Calculations on V_O near the interfaces of a HfO₂/SiO₂ bilayer on Si(001) (0.3 Å into the Si from interface 1, the upper (001) face of Si against SiO2, total charge 0, reaction: Si-Si + H2O → Si-OH + H-Si) with hybrid DFT (HSE06) (remark: one path at one site in one model; the molecule starts bonded to another atom; not checked against measurements) yield an E_TS − E_IS of 3.32 eV and a reaction energy of 1.68 eV.
Calculations on initially clean anatase TiO₂(001) after adsorption of 0.8 HBr/nm² (lateral cell area of 1.28 nm²) with r²SCAN+rVV10 (remark: a rebuilt layer, which a real surface needn't reach; from a provisional projection; the starting surface has a lower form) yield a baseline mean ICOHP per surviving O–Ti back bond, prior to modification, surface O that goes on to bond 1 added H of -2.69 eV and a mean ICOHP of the intact O–Ti back bonds after modification, for surface O bonded to 1 added H of -6.48 eV.
Calculations on the reaction H2* + Br* → HBr* + H* on Si-terminated ZrSi2(021) (axes c < a < b) with optB88-vdW//rev-vdW-DF2 (remark: not checked against measurements) yield an energy of reaction with all species adsorbed separately of 1.04 eV.
With binary-encounter-Bethe (BEB) theory on G0W0 levels//ωB97X-D3(BJ), we obtain for gaseous CoF2(OH) (name: difluoro(hydroxo)cobalt) (remark: not checked against measurements) an electron-impact TICS at 15 eV of 0.215 Å², an electron-impact TICS at 20 eV of 1.44 Å², an electron-impact TICS at 30 eV of 3.61 Å², an electron-impact TICS at 50 eV of 5.95 Å², an electron-impact TICS at 70 eV of 6.96 Å² and an electron-impact TICS at 100 eV of 7.49 Å².
With rev-vdW-DF2, we obtain for the reaction SiH2SiH2* → 2 SiH2* on Sc/Si-terminated ScSi(010) (axes c < a < b) a breaking Si–Si bond length in the transition state of 2.77 angstrom, a magnitude of the imaginary vibrational wavenumber at the saddle point, slab kept rigid of 82 cm⁻¹, a total net Bader charge of the adsorbed species in the TS geometry of -1.39 e and a change in forward activation energy on including zero-point energy of -0.07 eV.
With rev-vdW-DF2, we obtain for the band of the antisymmetric C-H stretch of CH3 bonded to N (the higher in wavenumber of 2 such; 3 modes per cell) at the reacting site after the step O-SiMe3* + ZrCp(NMe2)3 → O-Zr(C5H5)(NMe2)2* + SiMe3(NMe2) (earlier: SiMe3(NMe2) binds at O-H and loses NMe2 as HNMe2) on low-cristobalite SiO₂(101) (single-silanol coverage: 4.9 nm⁻²) (lateral cell size 1.6 nm²) (remark: the product may have lower forms) a mean length of the bonds involved in the stretch of 1.101 angstrom.
Calculations on Mg on Ga's site next to S on O's site in β-Ga2O3 (space group C2/m) (in its lowest form at each charge) with DFT (r2SCAN) (remark: not checked against measurements) yield a lowest principal elastic dipole moment at charge +1 and E_F = E_v (positive sign: defect expands the lattice) of 5.7 eV, a P_2 (principal elastic dipole components ordered P_1 ≤ P_2 ≤ P_3, positive = expansive), q = +1, E_F = E_VBM of 17.5 eV and a P_max(q = +1, E_F = E_VBM), largest eigenvalue of the elastic dipole tensor (positive = expansion) of 20.8 eV.
With hybrid DFT (HSE06), we obtain for Y on Zr's site next to Y on Zr's site in HfZrO4 (space group Pc) (polar orthorhombic phase, Hf and Zr in alternate (001) planes, charge -1, spin 1/2, about C1 symmetry, nucleus: Y with 7 O at 2.16 to 2.35 Å, part of the defect, 4.43 Å from the atom with the most spin) (remark: this charge is never the stable one; the isotropic part lacks core polarization) a ⁸⁹Y Fermi contact coupling a_iso of -0.44 MHz and an anisotropic ⁸⁹Y hyperfine parameter b (A∥ = a + 2b) of -0.14 MHz.
Calculations on an O atom (bonded to 2 In and 2 Zn; 2.56 Å from the defect) at two interstitial H from a split H2 (charge 0; as one H on metal and a hydroxyl; the metals nearest to either H are Zn at 1.6 Å, Zn at 1.7 Å, Zn at 2.5 Å, Zn at 2.5 Å and In at 2.7 Å) in amorphous In-Zn oxide (In:Zn = 1:3) with HSE06 on r²SCAN geometries (remark: such values missed their lab check; a learned potential made the glass; includes a lasting rearrangement of the glass) yield an oxygen-17 quadrupolar coupling C_Q of 5.89 MHz.
Calculations on Ga-doped monoclinic ZrO₂ (P21/c) with Ga on 6.25% of cation sites and charge-compensating vacancies on 1.56% of O sites (film constrained in plane to the (001) net of the polar phase, biaxially strained by +1%, own lowest-energy orientation, alloy modeled by one Zr₃₀Ga₂O₆₃ SQS) with DFT (r2SCAN) (remark: not checked against measurements) yield a total energy difference with respect to the Pca2_1 ferroelectric film of -45.1 meV per formula unit.
With RPBE//r²SCAN+rVV10, we obtain for the removal of one surface atom as SiI4(g) on 4H-SiC(0001) with a full H monolayer on the surface Si atoms, after 6.1 nm⁻² of the H have been replaced by I (lateral cell area of 0.98 nm²) (remark: not checked against measurements; an upper bound; on the hexagonally stacked one of this polytype's two terraces) a lowest removal energy found among the sites, with any ligands supplied by the surface of 4.37 eV.
Calculations on the F-43m ZnSe host with iodine incorporated at 3.12% of the selenium lattice positions (6.9×10²⁰ cm⁻³) (periodic neutral impurities, r2SCAN lattice of the undoped host, spin-orbit coupling neglected) with DFT (r2SCAN) (remark: the same calculation in HSE06 missed its lab check) yield an optical band gap widening of the undoped host with the same number of electrons in the rigid-band model of 1.286 eV, an electron optical mass (pristine host, rigid-band model, same carrier concentration) of 0.390 mₑ and an unscreened plasma energy E_p for an equal density of conduction electrons in the frozen band structure of the undoped crystal of 1.56 eV.
Calculations on Re on Al's site in wurtzite AlN (space group P63mc) (charge +3, spin 1/2, about Cs symmetry, nucleus: Al with 4 N at 1.85 to 2.01 Å, 3.22 Å from the atom with the most spin, mean of 2 alike) with PBEsol on HSE06 geometries (remark: the isotropic part lacks core polarization) yield a ²⁷Al Fermi contact coupling A_iso of 8.61 MHz and a ²⁷Al dipolar hyperfine coupling b (A_∥ = a_iso + 2b) of 1.23 MHz.
Calculations on a top Cr atom (originally bonded to 5 F) carrying 1 CH3 (the surface has 1 F fewer) on CrF₃(011̄2) at its fivefold site (lateral cell area of 1.27 nm²) with r²SCAN+rVV10 yield a Bader net atomic charge (NAC) of Cr of 1.84 e, a net Bader charge of all ligands of -0.33 e, a Δz(Cr), outward positive of 0.24 angstrom, a shortest surface bond of the Cr atom of 1.93 angstrom and a number of bonds still linking the Cr atom to the surface of 5.
Calculations on a Zn atom (bonded to 5 O; to 4 O without the defect; 2.50 Å from the defect) at interstitial H (charge -1; as a hydroxyl; nearest metals Zn at 2.5 Å, Zn at 2.7 Å, In at 2.7 Å, In at 3.0 Å and In at 3.0 Å) in amorphous In-Zn mixed oxide with a molar In-to-Zn ratio of 2:1 with DFT (r2SCAN) (remark: not checked against measurements; a learned potential made the glass; the structure isn't a minimum in HSE06; it may ionize in a larger cell; metals trap two of the electrons, and in HSE06 such forms are almost never as stable as charge +1; includes a lasting rearrangement of the glass; without the cell's charged background, about 0.2 eV higher per unit of positive charge; with the core hole its sign may differ) yield an initial-state Zn 1s core-level binding energy shift relative to the Zn average in the defect-free film of 0.16 eV and a defect-induced initial-state shift in the Zn 1s binding energy of the same atom of 0.06 eV.
With RPBE//rev-vdW-DF2, we obtain for the reaction SiH2I2* → SiH2I* + I* on Si-terminated tetragonal MoSi2(112) precovered with 3.6 (Cp) per nm² (simulation cell of 1.65 nm² in the surface plane) (remark: the layer rearranges into a higher form than its reference, and a lower one may exist; the search may have missed a lower arrangement of the layer; the clean surface's cell may differ in width) a change in transition-state energy from the clean surface, with both energies relative to the gas of 1.88 eV.
With r²SCAN+rVV10//rev-vdW-DF2, we obtain for the reaction NH₃* + I* → NH₂* + HI* on Ni/Si-terminated NiSi(010) (axes b < a < c) (remark: the same calculation in rev-vdW-DF2 missed its lab check) an activation energy E_a (reference: reactants adsorbed separately) of 1.72 eV.
With DFT (r2SCAN), we obtain for a Ga atom (bonded to 4 O at 1.83 to 1.86 Å) (the higher in coupling of 2 such) in amorphous Ga-Zn mixed oxide with a molar Ga-to-Zn ratio of 1:1 (quenched sample no. 6, free of defects) (remark: such values missed their lab check; a learned potential made the glass) a ⁷¹Ga C_Q of -8.6 MHz and an asymmetry parameter of the nuclear quadrupole interaction of 0.75.
With r²SCAN-D4/SMD//B3LYP-D4, we obtain for HF₂⁻-induced splitting of AlCl₂(H₂O)-OAl(OH)₂(H₂O) (Al₂O₃ model cluster) at its Al–O bond under aqueous conditions (3 additional explicit H₂O, etchant at 1 mol L⁻¹, path starting with binding of the new group at the metal center) (remark: this method missed its lab check; includes the metal's uptake of water; the metal may hold too few waters; forms with a further bridge, which can be much lower, were left out) a ΔG of the product complex vs. separated reactants (25 °C) of -73.1 kJ mol⁻¹.
Calculations on an ordered monolayer of the amine C12H27N (R-NH2 → RNH2*, R = dodecyl) on unmodified nickel (111) (4.81 molecules/nm², 1 per cell) with optB88-vdW on rev-vdW-DF2 geometries (remark: this kind of calculation missed its lab check; such changes were mostly too negative; noisy by about 0.05 eV) yield a coating-induced work function change of -3.15 eV.
With DFT (r2SCAN), we obtain for Ir substituting for Si at the 90° Shockley partial in Si (space group Fd3̄m, No. 227) (Burgers vector 1/6⟨112⟩, line along ⟨110⟩, glide plane (111), core structure: glide set, with the single-period reconstruction, one defect per 15.4 Å of line) a d_NN(Ir) at the dislocation core, q = -1 of 2.28 angstrom, a net atomic charge of Ir at the dislocation core from Löwdin population analysis, charge state -1 of 0.16 e, a distance r from the core center, most stable site, charge state -1 of 0.8 angstrom and an excess Voronoi volume of its most stable site in the clean dislocation core, for charge state -1 of 0.0 %.
With RPBE on rescaled r²SCAN geometries, we obtain for a free-standing 0.78 nm diameter [110] nanowire of ScAl (space group Pm-3m) (12 atoms per repeat, as Al6Sc6, 300 K, current along the wire) (remark: not checked against measurements) a ballistic conductance at E − E_F = -0.2 eV of 1.40 G₀, a ballistic conductance at E − E_F = -0.1 eV of 1.62 G₀, a ballistic conductance at E − E_F = +0.1 eV of 1.63 G₀ and a ballistic conductance at E − E_F = +0.2 eV of 1.78 G₀.
Calculations on an N atom (in C4H13HfN2O; bonded to 2 C and Hf, and to Ga of the surface) of the adsorbed product of the step O-Hf(NMe2)3* + H2O → O-Hf(NMe2)2(OH)* + HNMe2 (earlier: Hf(NMe2)4 binds at O-H and loses NMe2 as HNMe2) on amorphous InGaZnO4 with 6.9 OH per nm² (coverage 0.86 per nm²) with PBEsol ΔSCF on r²SCAN+rVV10 geometries (remark: not checked against measurements; one small patch, and a learned potential made the glass; the surface is metastable, as it has a lower form; the product may have lower forms) yield a N 1s XPS chemical shift vs. N bonded to 2 C and one Hf in gaseous tetrakis(dimethylamido)hafnium of 0.59 eV.
With HSE06-D3(BJ)//r²SCAN+rVV10, we obtain for the reaction O-H* + O-Al(NMe2)2* → (O)2Al(NMe2)* + HNMe2 (later ligand exchange; following O-H* + Al(NMe2)3 → O-Al(NMe2)2* + HNMe2; the grafted Al is bonded to one O and one OH of the surface) on hydroxylated Al₂O₃(0001) of the α phase, with 15.3 bridging OH groups per nm² (periodic cell with a 1.37 nm² cross section) a slab ε_LUMO referenced to the vacuum level (after the step, any evolved gas removed) of -0.92 eV.